Q: What does B3LYP-D4/C-PCM give for the second transition state in the aqueous cleavage of the Si-F bond of Si(OH)3-F by H3PO4 (3 further explicit waters, etchant at 1 mol/L, associative path; at this point: Si-F breaks and H transfer)?
A: The Si-F distance (bond to the leaving group) is 2.161 Å and the magnitude of the imaginary frequency is 196 cm-1.

Q: What does ωB97X-D3(BJ) give for gaseous SiFCl3⁻ (doublet, anion of: trichlorofluorosilane)?
A: The Si-F distance is 1.622 Å, the shortest Si-Cl distance (center to ligand) is 2.114 Å, the longest Si-Cl distance (center to ligand) is 2.250 Å, the smallest Cl-Si-Cl angle is 99 degrees, the largest Cl-Si-Cl angle is 158 degrees and the smallest Cl-Si-F angle is 94 degrees.

Q: What does ωB97X-D3(BJ) give for gaseous SiF2(NEtMe)⁻ (singlet, anion of: (ethylmethylamido)difluorosilicon)?
A: The Si-F distance (center to ligand) is 1.691 Å, the Si-N distance is 1.788 Å, the F-Si-F angle is 94 degrees, the smallest F-Si-N angle is 98 degrees and the largest F-Si-N angle is 99 degrees.

Q: What does ωB97X-D3(BJ) give for the transition state of the gas-phase reaction MoOCl4 + SiF(OSiH3)3 → Mo(OSi(OSiH3)3)Cl4F (singlet path; second reactant: a molecular model of a fluoride; surface modeled: silica)?
A: The Si-F distance (breaking bond) is 1.86 Å, the Si-F Mayer bond order (breaking bond) is 0.55, the Mo-F distance (forming bond) is 2.15 Å, the Mo-F Mayer bond order (forming bond) is 0.32, the Si-O distance (forming bond) is 1.90 Å and the Si-O Mayer bond order (forming bond) is 0.57.

Q: What does B3LYP-D4/C-PCM give for the first transition state in the aqueous cleavage of the Si-F bond of Si(OH)3-F by water (helped by NH3) (3 further explicit waters, etchant at 1 mol/L, associative path; at this point: Si-O forms)?
A: The Si-F distance (bond to the leaving group) is 1.652 Å, the magnitude of the imaginary frequency is 135 cm-1, the Si-O distance (forming bond) is 2.208 Å and the angle between the forming bond and the bond to the leaving group is 177 degrees.

Q: What does ωB97X-D3(BJ) give for the transition state for the gas-phase abstraction reaction SiF₄ + CH₃ → SiF₃ + CH₃F (doublet PES)?
A: The Si-F distance (breaking bond) is 1.82 Å, the Si-F Mayer bond order (breaking bond) is 0.55, the C-F distance (forming bond) is 1.70 Å and the C-F Mayer bond order (forming bond) is 0.40.

Task: estimate the B3LYP-D4/C-PCM result for the second transition state in the aqueous cleavage of the Si-F bond of Si(OSiH3)3-F (a cluster model of fluorinated SiO2) by acid hydrolysis with H3O⁺ (3 further explicit waters, etchant at 1 mol/L, associative path; at this point: Si-F breaks and 2 H transfers).
Answer: Si-F distance (bond to the leaving group) 2.303 Å and magnitude of the imaginary frequency 237 cm-1

Task: estimate the ωB97X-D3(BJ) result for the transition state of the gas-phase ligand exchange HfF4 + Si2H6 → HfHF3 + SiH3SiH2F (singlet path).
Answer: Si-F distance (forming bond) 1.82 Å and Si-F Mayer bond order (forming bond) 0.62

Q: What does ωB97X-D3(BJ) give for the gas-phase TS connecting the reactants HF and Si(CH₃)(OSiH₃)₃ with the products CH₄ and SiF(OSiH₃)₃ (singlet path; second reactant: a molecular model of a methyl; surface modeled: a low-k organosilicate)?
A: The Si-F distance (forming bond) is 2.07 Å and the Si-F Mayer bond order (forming bond) is 0.42.

Task: estimate the ωB97X-D3(BJ) result for the gas-phase TS connecting the reactants MoOF₄ and Si(OH)(OSiH₃)₃ with the products MoO(OH)F₃ and SiF(OSiH₃)₃ (singlet path; second reactant: a molecular model of a lone silanol; surface modeled: silica).
Answer: Si-F distance (forming bond) 1.78 Å and Si-F Mayer bond order (forming bond) 0.64

Task: estimate the PBE0-D3(BJ) result for gaseous SiF3I.
Answer: Si-F distance 1.57 Å and Si-I distance 2.38 Å

Q: What does B3LYP-D4/C-PCM give for the third transition state in the aqueous cleavage of the Si-F bond of Si(OSiH3)(OH)2-F (a cluster model of fluorinated SiO2) by water (3 further explicit waters, in pure water, associative path; at this point: Si-F breaks)?
A: The Si-F distance (bond to the leaving group) is 2.302 Å and the magnitude of the imaginary frequency is 203 cm-1.

Task: estimate the B3LYP-D4/C-PCM result for the second intermediate in the aqueous cleavage of the Si-F bond of SiF3-F by HO2⁻ (keeping its O-O bond) (3 further explicit waters, etchant at 1 mol/L, associative path; at this point: adduct).
Answer: Si-F distance (bond to the leaving group) 1.684 Å

Q: What does ωB97X-D3(BJ) give for the GaHF₂···SiHCl₂F product complex formed by gas-phase ligand exchange between GaF₃ and SiH₂Cl₂ (singlet state)?
A: The Si-F distance (bond that the reaction forms) is 1.64 Å and the Si-F Mayer bond order (bond that the reaction forms) is 0.93.

Q: What does B3LYP-D4/C-PCM give for the second transition state in the aqueous cleavage of the Si-F bond of Si(OSiH3)3-F (a cluster model of fluorinated SiO2) by water (helped by NH3) (3 further explicit waters, etchant at 1 mol/L, associative path; at this point: H transfer)?
A: The Si-F distance (bond to the leaving group) is 1.753 Å and the magnitude of the imaginary frequency is 426 cm-1.

Q: What does ωB97X-D3(BJ) give for gaseous SiF3(dmae) (name: (2-dimethylaminoethoxy)trifluorosilane)?
A: The Si-F distance (center to ligand) is 1.609 Å, the Si-O distance is 1.644 Å, the Si-N distance is 2.193 Å, the smallest F-Si-F angle is 97 degrees, the largest F-Si-F angle is 114 degrees and the smallest F-Si-N angle is 83 degrees.

Q: What does ωB97X-D3(BJ) give for the gas-phase ligand exchange SiF4 + Al(CH3)2Cl → SiClF3 + Al(CH3)2F?
A: The Si-F distance (reacting bond in the first reactant) is 1.57 Å, the Si-F Mayer bond order (reacting bond in the first reactant) is 1.20, the Hirshfeld charge on the Si in the first reactant is 0.69 e, the Al-Cl distance (reacting bond in the second reactant) is 2.11 Å, the Al-Cl Mayer bond order (reacting bond in the second reactant) is 1.14 and the Hirshfeld charge on the Al in the second reactant is 0.58 e.

Task: estimate the B3LYP-D4/C-PCM result for the second transition state in the aqueous cleavage of the Si-F bond of Si(OH)3-F by water (helped by NH4⁺) (3 further explicit waters, etchant at 1 mol/L, associative path; at this point: H transfer).
Answer: Si-F distance (bond to the leaving group) 1.731 Å and magnitude of the imaginary frequency 348 cm-1

Task: estimate the ωB97X-D3(BJ) result for gaseous SiF(OMe)2⁺ (singlet, cation of: fluorodimethoxosilicon).
Answer: Si-F distance 1.544 Å, Si-O distance (center to ligand) 1.545 Å, smallest F-Si-O angle 116 degrees, largest F-Si-O angle 120 degrees and O-Si-O angle 124 degrees

Q: What does B3LYP-D4/C-PCM give for the second intermediate in the aqueous cleavage of the Si-F bond of Si(OH)F2-F by water (helped by HF) (3 further explicit waters, etchant at 1 mol/L, associative path; at this point: adduct)?
A: The Si-F distance (bond to the leaving group) is 1.636 Å.

Task: estimate the ωB97X-D3(BJ) result for gaseous SiFCl2I (name: dichlorofluoroiodosilane).
Answer: Si-F distance 1.583 Å, Si-Cl distance (center to ligand) 2.017 Å, Si-I distance 2.381 Å, Cl-Si-Cl angle 110 degrees, Cl-Si-F angle 108 degrees and Cl-Si-I angle 111 degrees

Task: estimate the ωB97X-D3(BJ) result for gaseous SiF3(NH3)⁺ (singlet, cation of: amminetrifluorosilicon).
Answer: Si-F distance (center to ligand) 1.550 Å, Si-N distance 1.847 Å, smallest F-Si-F angle 114 degrees, largest F-Si-F angle 115 degrees and F-Si-N angle 104 degrees

Q: What does B3LYP-D4/C-PCM give for Si(OSiH₃)₂(OH)-F with aqueous solvation (prior to attack on the bond marked by the dash)?
A: The Si-F distance (bond to the leaving group) is 1.608 Å.

Q: What does ωB97X-D3(BJ) give for gaseous SiF4 (name: silicon tetrafluoride)?
A: The Si-F distance (center to ligand) is 1.568 Å, the smallest F-Si-F angle is 109 degrees and the largest F-Si-F angle is 110 degrees.